{"formula": "short-circuited TiN(111)/Al0.67Sc0.33N(0001)/TiN(111) capacitor with a wurtzite film and Ti-terminated electrodes", "case": "8 cation planes thick, ordered alloy with zigzag chains of the rarer cation, rock-salt TiN strained to fit the film, abrupt single-domain model, polarized from bottom to top, with one added H atom in the top electrode, one per 55 Å², neutral cell", "xc": "PBEsol on r2SCAN+rVV10 geometries", "remark": "not checked against measurements; the electrode is strained by up to 5.6%", "E_f of the added H vs. H2 at 0 K (uncorrected) [eV]": 2.54}
{"formula": "galena (lead sulfide)", "sg": "Fm-3m", "case": "W at an interstitial site", "xc": "r2SCAN+rVV10 with HSE06 band edges", "remark": "a lower state may be missing; spin-orbit coupling matters here, and is left out; less sure for a partly filled d or f shell; this method missed its lab check", "transition level ε(+3/+4) measured from the VBM [eV]": 0.67, "transition level ε(+3/+4) measured down from the CBM [eV]": 0.13}
{"formula": "Ag_4 cluster on 1L-MoSe2", "case": "lowest form found, unreacted with the surface", "xc": "HSE06+D3(BJ)//r2SCAN+rVV10", "remark": "the same calculation in r2SCAN+rVV10 missed its lab check", "Eb/n relative to isolated adatoms (positive = attractive) [eV]": 0.76, "binding energy per atom relative to free atoms (positive = bound) [eV]": 1.64, "energy cost of dividing into two surface-bound clusters with 2 and 2 atoms [eV]": 1.11}
{"formula": "In-Ga-Zn oxide (amorphous, 3:1:2 metal atomic ratio)", "case": "O atom (bonded to 3 In and 1 Zn; 2.81 Å from the defect) at an O vacancy with one H 2.8 Å away (charge -1; as H on metal; the missing O was bonded to 1 In, 1 Ga and 2 Zn; the metals nearest to the vacant site are Ga at 1.5 Å, In at 1.8 Å, Zn at 2.7 Å, Zn at 2.9 Å and Zn at 3.0 Å)", "xc": "r²SCAN", "remark": "not checked against measurements; a learned potential made the glass; it may ionize in a larger cell; metals trap two of the electrons, and in HSE06 such forms are almost never as stable as charge +1; without the cell's charged background, about 0.2 eV higher per unit of positive charge; with the core hole its sign may differ", "O 1s binding energy shift without final-state effects, relative to the O average in the defect-free film [eV]": -0.16, "defect-induced initial-state shift in the O 1s binding energy of the same atom [eV]": -0.38}
{"formula": "TiAlN2", "sg": "I41/amd", "case": "added V atom, an ordered alloy, having taken the site of one Al, which it pushed off", "xc": "r²SCAN", "q_Bader(V) [e]": 1.16, "local magnetic moment on V [Bohr magnetons]": 0.38, "V_rel [Å^3]": 20.6, "closest V-N contact [Å]": 1.95, "closest V-Al contact [Å]": 2.22, "closest V-Ti contact [Å]": 2.38}
{"formula": "CO adsorbed on bare Ru(10-10)", "case": "coverage 1.09 per nm², intact", "xc": "rev-vdW-DF2", "remark": "the same calculation in r2SCAN+rVV10 missed its lab check", "E_slab+ads − E_slab − E_ads,free [eV]": -2.14}
{"formula": "HF2⁻-induced splitting of the Si–Si linkage in Si(SiH3)F2-SiH3 (a molecular model of silicon) in water with NH4⁺ present", "case": "3 further explicit waters, etchant at 1 mol/L, its parts already together, associative path", "xc": "PBE0-D3(BJ)/SMD//B3LYP-D4", "remark": "this method missed its lab check; the change with temperature is unreliable; rough, as its top isn't a saddle; B3LYP-D4 and ωB97M-V disagree, so the saddle may be misplaced", "log10(k_Eyring/s⁻¹) per bond at 80 °C with 1 mol/L pre-associated etchant": 0.4}
{"formula": "a free-standing (100) film of 8 cation layers cut from tetragonal (P42/nmc) Hf0.5Zr0.5O2", "case": "indexed on a 3.6 × 3.6 × 5.2 Å cell, Hf and Zr in alternate planes, with 1 × (O added as a peroxide) on each face per 37 Å² cell", "xc": "r2SCAN+rVV10", "remark": "not checked against measurements; the bare film is only metastable; it may have no barrier to the lower form; only metastable", "energy change on O2 uptake by the bare film to form peroxide, per oxygen atom added (negative if favored) [eV]": -0.037, "change in ionization potential relative to the bare film (from the bulk VBM, averaged over both surfaces) [eV]": -0.22}
{"formula": "ruthenium monosilicide", "sg": "Pm-3m", "case": "Ru-site Hf, rich limits set by the pure elements or spontaneous vacancies, ignoring other compounds", "xc": "r²SCAN", "remark": "not checked against measurements; may not be converged with the cell's size", "defect formation energy of dissolved Hf, Ru-rich chemical potentials, bulk Hf reference [eV]": 1.60, "defect formation energy of dissolved Hf, Si-rich chemical potentials, bulk Hf reference [eV]": 1.33}
{"formula": "substitutional C on an O site with added F near the amorphous SiO2/amorphous InGaZnO4 interface", "case": "5.4 Å into the amorphous InGaZnO4 from interface 1", "xc": "TASK", "remark": "one site in one model; the glass itself may hold the carrier; includes a wider rearrangement of the stack; an unsure charge correction; the same calculation in HSE06 missed its lab check", "Fermi level above the amorphous InGaZnO4 VBM at which charge states +5 and +3 have equal formation energy [eV]": 1.90}
{"formula": "monoclinic HfO2", "sg": "P21/c", "case": "Lu on Hf's site next to Ti on Hf's site, charge +2, spin 3/2, about C1 symmetry, nucleus: Ti with 7 O at 1.83 to 2.21 Å, part of the defect, 2.12 Å from the atom with the most spin", "xc": "HSE06", "remark": "transition-metal guests' couplings missed their lab check; much of the isotropic part may be the PAW potential's error; the orbital term is left out, and may be large", "smallest-magnitude principal value of the ⁴⁷Ti hyperfine tensor [MHz]": 1.88, "⁴⁷Ti principal hyperfine coupling constant (intermediate in magnitude) [MHz]": 2.01, "⁴⁷Ti hyperfine matrix eigenvalue with the largest absolute value [MHz]": 2.09, "core-polarization contribution to the ⁴⁷Ti isotropic hyperfine coupling [MHz]": -0.99}
{"formula": "GaAl3P4", "sg": "P-43m", "case": "Ga-site Ni, an ordered alloy", "xc": "r2SCAN with HSE06 band edges", "remark": "less sure for a partly filled d or f shell; this method missed its lab check", "transition level ε(−1/0) measured from the VBM [eV]": 1.07, "transition level ε(−1/0) measured down from the CBM [eV]": 1.24}
{"formula": "interstitial H in amorphous Ga-Zn-O with an Ga/Zn atomic ratio of 1/5", "case": "150-atom sample no. 5", "xc": "HSE06 (relaxed in HSE06) + transition-state theory with r2SCAN prefactors", "remark": "a learned potential made the glass; the activation energy is too high, to judge by measurements", "log10 of the defect diffusion coefficient in cm²/s at 100 °C, with the Fermi level at the CBM and trapping at charge -1": -17.8}
{"formula": "*(CH3)2NNH2 → *CH3N(CH2)NH2 + *H on CO*-precovered Mo(110), 10.7 CO* nm⁻²", "case": "1.12 nm² cell", "xc": "harmonic transition-state theory on RPBE//rev-vdW-DF2", "remark": "the barrier may be too high, as the path starts above the reactants' lowest state; may be too fast, as any rise to the separated fragments isn't counted; further bonds break past the saddle; the reactant is unbound in this method, so this means little", "log10 of the forward rate constant in s⁻¹ at 200 °C": 8.7, "log10 of the forward rate constant in s⁻¹ at 300 °C": 9.6, "log10 of the forward rate constant in s⁻¹ at 400 °C": 10.2}
{"formula": "bare Ta(110)", "case": "C atom (in C2H5Al; bonded to 2 H and Al, and to 2 Ta of the surface) of reacted AlMe2Cl (split into C2H5Al (on Ta), H (on Ta) and Cl (on Ta)), coverage 0.81 per nm²", "xc": "r2SCAN ΔSCF on r2SCAN+rVV10 geometries", "remark": "its lab check passed, but had no case like this; other products may be lower", "EB(C 1s) (EF = 0, calibrated to one experimental line) [eV]": 283.14}
{"formula": "MgZnSe2", "sg": "P-4m2", "case": "Zn-site Ag, an ordered alloy, in the growth that favours it most, with chemical potentials relative to the elements of -0.15 eV for Ag and -1.59 eV for Zn", "xc": "r2SCAN+rVV10 with HSE06 band edges", "remark": "not checked against measurements", "formation energy (charge -1, Fermi level at VBM) [eV]": 1.86, "defect formation energy E^f for a mid-gap Fermi level [eV]": 0.39}
{"formula": "tetragonal germanium dioxide", "case": "O-site N, net spin 0 μB at charge +5 and 1 μB at charge +4, in a metastable form at charge +5", "xc": "DD-r2SCAN", "remark": "it has rearranged away from the named sites; the same atoms are lower as another defect; an unsure charge correction; such barriers missed their lab check, and real ones can be far lower", "ΔEb for e⁻ capture (Marcus), initial charge state +5 [eV]": 1.19, "classical hole capture barrier at charge +4 from the configuration coordinate diagram [eV]": 0.23, "Marcus hole-capture barrier, q = +4 [eV]": 0.22}
{"formula": "transition-state structure for H diffusing into the Cu(100) slab", "case": "the most weakly bound atom of an adsorbed layer of 15.4 H atoms/nm² (9 per cell), with the others left on the surface, between its most stable site on the surface and that up to 2.15 Å deep", "xc": "rev-vdW-DF2", "remark": "rough, as the saddle is mainly a motion of other atoms; the saddle leads to a state with another adatom moved", "wavenumber ν̃ of the lower of two localised H modes across the path in a static lattice [cm-1]": 844, "higher of the two H vibrational frequencies perpendicular to the path (host atoms fixed) [cm-1]": 1048}
{"formula": "a-Si3N4 surface at coverages of 4.3 nm⁻² for NH2 and 4.3 nm⁻² for NH", "case": "etch step (*N)2SiF2 + HCl(g) → (*N)SiClF2 + *NH (HCl breaking the Si-N back bond; once the site has reacted with 1 HF), at the Si that starts bonded to F at 1.59, F at 1.61, N at 1.73 and N at 1.75 Å, whose 1.73 Å bond breaks, 1.16 nm² cell", "xc": "rev-vdW-DF2//r2SCAN+rVV10", "remark": "not checked against measurements; a proton is already shared or passed in the adsorbed state; one patch of a glass that a learned potential made; one site of one small amorphous model; the surface is metastable, as it has a lower form", "energy change on adsorption of the intact reactant (negative if bound) [eV]": -0.87}
{"formula": "ditungsten carbide", "sg": "P-31m", "case": "W-site Ga, rich limits set by the pure elements or spontaneous vacancies, ignoring other compounds", "xc": "RPBE on r2SCAN geometries", "remark": "not checked against measurements", "defect formation energy of dissolved Ga, W-rich chemical potentials, bulk Ga reference [eV]": 1.66, "defect formation energy of dissolved Ga, C-rich chemical potentials, bulk Ga reference [eV]": 1.61}
{"formula": "cubic Y2O3", "sg": "Ia-3", "case": "Si on Y's site next to interstitial H, charge 0, C3 symmetry, local vibrational mode: the 4th highest of 4", "xc": "r²SCAN", "remark": "its lab check passed, but had no case like this; the structure may be metastable in r2SCAN", "²⁸Si→³⁰Si isotope shift of the harmonic frequency for the defect's Si atom [cm-1]": -3.8}
{"formula": "In-Ga-Zn oxide (amorphous, 1:3:6 metal atomic ratio)", "case": "In atom (neighbours O at 2.02, 2.13, 2.14, 2.23 and 2.29 Å; nearest metal Zn at 3.00 Å; 4.92 Å from the defect) at an O vacancy with one H 2.4 Å away (charge 0; as H on metal; the missing O was bonded to 1 Ga and 2 Zn; the metals nearest to the vacant site are Zn at 1.6 Å, Ga at 1.8 Å, Ga at 2.7 Å, Zn at 2.9 Å and Zn at 3.4 Å)", "xc": "r²SCAN", "remark": "a learned potential made the glass; this form is never the stable one in HSE06", "Ns↑ − Ns↓ in the atom's PAW sphere [electrons]": 0.002, "p spin population ρp inside the atom's PAW sphere [electrons]": 0.002, "local d spin magnetization in the PAW sphere [electrons]": 0.001}
{"formula": "bixbyite-phase In2O3(111) after hydroxylation, with 3.4 OH/nm² in bridging positions", "case": "C atom (in C3H9Si; bonded to 3 H and Si; one of 3 alike) of reacted SiMe3Cl (split into C3H9Si (on O) and Cl (on In)), coverage 0.56 per nm²", "xc": "PBEsol ΔSCF on r2SCAN+rVV10 geometries", "remark": "its lab check passed, but had no case like this; other products may be lower", "C 1s core ionization energy (relative to the vacuum level of the surface with no adsorbate, calibrated using one experimental peak) [eV]": 287.94}
{"formula": "EtOH adsorbed on hydroxylated α-Al2O3(1-102), with 4.1 terminal OH and 4.1 bridging OH per nm²", "case": "coverage 0.82 per nm², intact", "xc": "RPBE-D3//r2SCAN+rVV10", "remark": "not checked against measurements", "E_slab+ads − E_slab − E_ads,free [eV]": -1.58}
{"formula": "H-terminated Ge(100)-(2×1) (one H per dimer atom)", "case": "etch step (*Ge)GeF3 → *GeF + GeF2(g) (GeF2 leaving; once the site has reacted with 2 HF), 1.28 nm² cell", "xc": "r2SCAN+rVV10", "remark": "its k-points omit Γ, so the gap may be too wide; may include the relief of strain in an etched pit", "calculated gap between the highest occupied and lowest unoccupied levels of the thin slab, surface states included, after the step and loss of any gaseous product [eV]": 1.52}
{"formula": "pristine (111) facet of Ir", "case": "ordered monolayer of the phosphonic acid C6H2F5O3P (R-PO(OH)2 → RPO3H* + ½ H2, R = pentafluorophenyl), 3.93 molecules per nm², 2 per cell", "xc": "BEEF-vdW on rev-vdW-DF2 geometries", "remark": "this kind of calculation missed its lab check; such changes were mostly too negative", "WF shift vs. uncoated substrate [eV]": -0.61}
{"formula": "Cr/Rh(100), single adatom at a close-packed step", "xc": "r2SCAN+rVV10", "remark": "this method missed its lab check on barriers; the program warned about an electronic state; functionals disagree on its spin; the slab's magnetism may be an artefact", "energy barrier for adatom hops across the upper terrace [eV]": 0.668, "hop barrier for an adatom attached at the step's foot, moving along the step [eV]": 0.483, "energy barrier for an adatom at the upper step edge to hop down to the lower terrace [eV]": 1.033, "Ehrlich–Schwöbel barrier via hopping (saddle-point energy at the step minus that on the terrace) [eV]": 0.484, "energy barrier for an adatom at the upper step edge to descend by exchange with a step-edge atom [eV]": 1.006, "Schwoebel barrier for exchange at the step edge (descent saddle less terrace saddle) [eV]": 0.458}
{"formula": "zinc blende ZnO:S with S on 8.33% of anion sites", "case": "stress-free, Zn48O44S4 cell", "xc": "LDA", "remark": "not checked against measurements", "unit-cell parameter a [Å]": 4.553}
{"formula": "rutile TiO2", "sg": "P42/mnm", "case": "Hg on Ti's site, charge -1, spin 1/2, about Ci symmetry, nucleus: O with 2 Ti at 1.89 to 1.90 Å and 1 Hg at 2.11 Å, 2.11 Å from the atom with the most spin, mean of 2 alike", "xc": "PBEsol on HSE06 geometries", "remark": "this charge is never the stable one", "¹⁷O hyperfine coupling (Axx + Ayy + Azz)/3 [MHz]": -26.0, "anisotropic part b of the ¹⁷O hyperfine interaction (A∥ = a_iso + 2b) [MHz]": -9.32, "oxygen-17 quadrupole coupling constant (QCC) [MHz]": -4.28, "spin density integrated over the atom's Voronoi cell [electrons]": 0.061}
{"formula": "Ti2AlC", "sg": "P63/mmc", "case": "Sn migration by the vacancy mechanism, on Al's site, paired with a vacancy of Al", "xc": "r²SCAN", "remark": "not checked against measurements", "solute–vacancy binding enthalpy at 0 K (positive when the pair is bound) [eV]": 0.17}
{"formula": "α-cristobalite SiO2(101) with a single-silanol surface concentration of 4.9 × 10¹⁴ cm⁻²", "case": "reaction Ta-O-H* + GaMe3 → Ta-O-GaMe2* + CH4 (next cycle's ligand exchange; following O-H* + TaCl5 → O-TaCl4* + HCl and then O-TaCl4* + H2O → O-TaCl3(OH)* + HCl and then O-TaCl3(OH)* + H2O → O-TaCl2(OH)2* + HCl and then O-TaCl2(OH)2* + H2O → O-TaCl(OH)3* + HCl and then O-TaCl(OH)3* + H2O → O-Ta(OH)4* + HCl; the grafted Ta is bonded to one O and one OH of the surface), 1.63 nm² cell", "xc": "r2SCAN+rVV10", "remark": "other bonds change too", "μz(TS) − μz(initial surface) per cell with z pointing out of the surface [e Å]": -0.04, "top of the slab's occupied states referenced to vacuum after the step once any gaseous product has left [eV]": -6.24, "vacuum-referenced LUMO level of the slab after the step and desorption of any gaseous product [eV]": -1.95, "outward dipole of the supercell after the reaction and removal of any gaseous by-product, minus that of the pre-reaction surface [e Å]": -0.04}
{"formula": "gas-phase reaction of CuI with CH3CH2I giving the oxidative-addition product Cu(C2H5)I2", "xc": "r2SCAN-D4 on a saddle from the learned potential OrbMol-v2", "remark": "not checked against measurements; DFT didn't confirm this saddle; backside and radical paths weren't searched", "singlet TS electronic energy with respect to the isolated reactants [kJ/mol]": -93.8}